Calculated properties

Task: estimate the r²SCAN+rVV10 result for h-BN monolayer, free-standing, with a 21.8° tilt grain boundary of 5- and 7-membered rings with like-atom B-B bonds, and one Al atom (remark: this method missed its lab check).
Answer: binding energy (at its deepest site, against the free atom, positive if bound) 1.21 eV, energy relative to the free atom (at the transition state for passing through) 1.88 eV, energy relative to bulk Al (at its deepest site) 2.52 eV, energy relative to bulk Al (at the transition state for passing through) 5.61 eV, energy relative to an adatom on the pristine sheet (at its deepest site) -0.91 eV and energy relative to an adatom on the pristine sheet (at the transition state for passing through) 2.17 eV

Task: estimate the r²SCAN+rVV10 result for SiHMe3 adsorbed on Si(100)-(2×1), with one Cl on each dimer atom (coverage 0.85 per nm², intact).
Answer: deformation energy of the surface 0.00 eV, deformation energy of the adsorbate 0.00 eV, interaction energy of the deformed adsorbate and surface -0.28 eV and nonlocal dispersion term of the adsorption energy -0.20 eV

Q: What does ωB97M-V without VV10//ωB97X-D3(BJ) give for gaseous SiH3(nPr) (name: propylsilane)?
A: The dipole moment is 0.88 D.

Q: What does ωB97M(2)//PBE0-D3(BJ) give for the gas-phase reaction BMe2(NHiPr) → BMe2(NH2) + propene (remark: not checked against measurements)?
A: The reaction enthalpy at 298 K is 72.2 kJ/mol.

Q: What does r2SCAN give for Lu-substituted m-phase HfO$_2$ (P21/c) with a Lu cation fraction of 6.25% and a compensating O-vacancy fraction of 1.56% (stress-free, one quasi-random Hf30Lu2O63 cell) (remark: not checked against measurements)?
A: The energy relative to the polar Pca21 phase is -55.4 meV per formula unit.

Q: What does rev-vdW-DF2 give for a single I_Si defect 4.4 Å beneath the Si-terminated t-WSi$_2$(112) surface?
A: The height of I above the clean surface's top atoms is -4.31 Å, the displacement of I from the lattice site is 0.10 Å, the distance from I to the nearest W is 2.61 Å, the distance from I to the nearest Si is 2.75 Å, the Bader charge of I is -0.30 e and the largest displacement of a host atom is 0.37 Å.

Q: What does PBEsol give for monoclinic (P21/c) Hf0.5Zr0.5O2 with Zn on 3.12% of the cation sites and compensating vacancies on 1.56% of the O sites (clamped to the polar phase's (111) plane at -2% biaxial strain, in its own lowest orientation, one quasi-random Zr16Hf15ZnO63 cell) (remark: not checked against measurements; the monoclinic phase is strongly distorted)?
A: The computed band gap (counting any defect levels) is 3.83 eV.

Q: What does r²SCAN+rVV10 give for 3-hexyne adsorbed on TiN(111), with a full layer of NH in the places of the next N (coverage 0.68 per nm², intact) (remark: an idealized termination)?
A: The shortest nonbonded distance from adsorbate C to surface H is 2.50 Å.